crystal; space group; method; result
tetragonal AcMn2PaO8; I-4; r2SCAN+U; "electron mass (in the ab plane) 8.6 m_e; electron mass (along c) 22 m_e"
triclinic RbCoFe2Br8; P1; r2SCAN+U+rVV10; "electron mass (along [1−10]) 2.7 m_e; electron mass (along [110]) 18 m_e"
C3H7FeN2O2S; P-1; r2SCAN+rVV10; electron mass (at 3° from [1−10]) 32 m_e
monoclinic C10H15NO3; P21; r2SCAN+rVV10; electron mass (along b) 2.1 m_e
rhombohedral Sr3W2O9; R-3c; DFT (r2SCAN); "electron mass (in the ab plane) 7.7 m_e; electron mass (along c) 2.2 m_e"
SrMg5Sb4; P-3m1; r2SCAN+rVV10; "electron mass (in the ab plane) 0.24 m_e; electron mass (along c) 1.0 m_e"
RbTlNbBr6; C2/c; r2SCAN+rVV10; "electron mass (at 27° from a) 3.6 m_e; electron mass (along b) 5.2 m_e; electron mass (at 5° from [101]) 9.2 m_e"
C12H12CuN2O7S; P-1; r2SCAN+rVV10; electron mass (at 4° from [1−10]) 18 m_e
triclinic K2Ni(H2P2O7)2·2H2O; P-1; r2SCAN+U; electron mass (at 9° from a) 30 m_e
K3Cr(AsO4)2; P-3m1; r2SCAN+U; electron mass (in the ab plane) 1.6 m_e
monoclinic ErYCl3; C2/m; r2SCAN+rVV10; "electron mass (along b) 0.84 m_e; electron mass (at 7° from c) 1.3 m_e; electron mass (at 7° from the normal to the bc plane) 3.9 m_e"
monoclinic Na3Mg2SbSe6; C2/m; DFT (r2SCAN); "electron mass (at 8° from a) 0.56 m_e; electron mass (along b) 0.79 m_e; electron mass (at 8° from the normal to the ab plane) 1.9 m_e"
monoclinic Tl2PbCl8; C2/m; r2SCAN+rVV10; "electron mass (at 7° from a) 0.39 m_e; electron mass (along b) 0.66 m_e; electron mass (at 7° from the normal to the ab plane) 2.5 m_e"
monoclinic KGdGe2O6; C2/c; DFT (r2SCAN); "electron mass (at 5° from c) 0.40 m_e; electron mass (at 5° from the normal to the bc plane) 0.52 m_e; electron mass (along b) 0.58 m_e"
orthorhombic LiH2PO3; Pna21; DFT (r2SCAN); "electron mass (along c) 2.2 m_e; electron mass (along b) 3.5 m_e; electron mass (along a) 17 m_e"
rhombohedral La7RuCl12; R-3; r2SCAN+rVV10; "electron mass (in the ab plane) 7.6 m_e; electron mass (along c) 6.8 m_e"
monoclinic RbNa2Np3S8; Cm; r2SCAN+rVV10; "electron mass (along b) 2.6 m_e; electron mass (at 2° from a) 2.9 m_e; electron mass (at 2° from the normal to the ab plane) 47 m_e"
rhombohedral CeBiSe2F2; R-3m; DFT (r2SCAN); "electron mass (in the ab plane) 0.49 m_e; electron mass (along c) 5.6 m_e"
CuMg30TiO32; P4/mmm; r2SCAN+U; electron mass (along c) 7.8 m_e
monoclinic C10H12Br4CuN2; C2/c; r2SCAN+rVV10; "electron mass (at 2° from the normal to the bc plane) 20 m_e; electron mass (along b) 29 m_e"
monoclinic Ba3CuPtO6; C2/c; DFT (r2SCAN); electron mass (at 2° from a) 4.9 m_e
InGaSe3; Cc; r2SCAN+rVV10; "electron mass (at 10° from [101]) 0.14 m_e; electron mass (at 10° from [10−1]) 0.18 m_e; electron mass (along b) 0.19 m_e"
monoclinic RbMnGeBr5; C2/c; r2SCAN+U+rVV10; "electron mass (at 6° from c) 0.68 m_e; electron mass (at 6° from the normal to the bc plane) 1.9 m_e; electron mass (along b) 2.9 m_e"
monoclinic CsTlCrO4; P21/m; DFT (r2SCAN); "electron mass (along b) 3.0 m_e; electron mass (at 2° from a) 5.8 m_e; electron mass (at 2° from the normal to the ab plane) 36 m_e"
trigonal KBa2RhH8; P-3m1; DFT (r2SCAN); "electron mass (in the ab plane) 1.2 m_e; electron mass (along c) 1.3 m_e"
rhombohedral Na2FeTeO6; R3; r2SCAN+U; "electron mass (in the ab plane) 2.4 m_e; electron mass (along c) 31 m_e"
CoNb2O6; Pbcn; r2SCAN+U; "electron mass (along a) 2.4 m_e; electron mass (along c) 3.5 m_e; electron mass (along b) 3.6 m_e"
Yb(H2SO4)2(HSO4)2; P-1; r2SCAN+rVV10; "electron mass (at 3° from b) 0.54 m_e; electron mass (at 23° from [101]) 0.55 m_e; electron mass (at 5° from [10−1]) 0.56 m_e"
Ag2CdSiTe4; I-42m; r2SCAN+rVV10; "electron mass (in the ab plane) 0.10 m_e; electron mass (along c) 0.12 m_e"
monoclinic SrInF5; C2/c; DFT (r2SCAN); "electron mass (along c) 0.62 m_e; electron mass (normal to the bc plane) 0.65 m_e; electron mass (along b) 0.66 m_e"
CaScGa; Pnma; DFT (r2SCAN); "electron mass (along b) 0.20 m_e; electron mass (along a) 0.54 m_e; electron mass (along c) 0.62 m_e"
AgPtAsS2; Cmc21; DFT (r2SCAN); "electron mass (along c) 0.27 m_e; electron mass (along a) 0.32 m_e; electron mass (along b) 0.47 m_e"